Simulation summary

| crystal | system | functional | remark | quadrupole coupling C_Q of ¹⁷O [MHz] |
|---|---|---|---|---|
| underdense amorphous InGaZnO<sub>4</sub> of density 5.53 g/cm³ | O atom (bonded to 2 Ga and 1 Zn at 1.80 to 2.00 Å), defect-free, quenched sample 2 | HSE06 on r2SCAN geometries | such values missed their lab check; a learned potential made the glass | -4.23 |